DFT results

Q: What does MACE-MPA-0 (machine-learned potential) give for NaSbO2 (space group C2/c) (remark: without LO-TO splitting)?
A: The maximum zone-center phonon frequency (no LO-TO splitting) is 561 cm-1.